DFT results

DFT-r2SCAN run on NaHg [Fd-3m] finished: magnetic moment per atom = 0.00 μ_B/atom
DFT-r2SCAN run on monoclinic KTiTaO₅ [P2₁/m, No. 11] finished: density = 4.82 g cm⁻³, atomisation energy per atom = 6.51 eV atom⁻¹
DFT (LDA) run on CsAgPtCl6 [F-43m] finished: density = 4.64 g cm⁻³
DFT-r2SCAN run on Zr4CoNi [I422] finished: modulus of rigidity (G) = 24 GPa, Young modulus = 67 GPa
DFT-r2SCAN run on orthorhombic Mn₃Co₆Ge₂As [Immm, No. 71] finished: volume = 11.6 Å³ per atom
r2SCAN+U+rVV10 run on trigonal VWCl₆ [P-31m, No. 162] finished: maximum local moment m_max = 1.91 Bohr magnetons, magnetization = 0.00 T, E(lowest non-FM order) − E(FM) = -9 meV per magnetic atom
DFT-HSE06 run on monoclinic Y₂HfO₅ [C2/m, No. 12] finished: magnetic moment per atom = 0.00 μ_B/atom
DFT-r2SCAN run on orthorhombic GdPtBe [Pnma, No. 62] finished: E_form = -0.83 eV atom⁻¹
an optimally tuned hybrid (PBE-based) run on cubic Li₃PS₄ [P-43m, No. 215] finished: calculated difference between the minimum direct gap and the fundamental gap with the optimally tuned hybrid functional = 0.11 eV, tuned short-range exact-exchange admixture = 38.4 %, spatial spread of the Wannier orbital on which the hybrid functional is tuned = 3.32 Å²
DFT-HSE06 run on cubic Rb₂TlScF₆ [F-43m, No. 216] finished: magnetic moment per atom = 0.00 μ_B/atom
DFT-r2SCAN run on LiCaAlAs2 [P3m1] finished: magnetic moment per atom = 0.00 μ_B/atom
DFT-r2SCAN run on Sc2CrWO6 [R32] finished: density = 6.28 g cm⁻³, ΔE vs. competing phases = 197 meV atom⁻¹, atomisation energy per atom = 6.48 eV atom⁻¹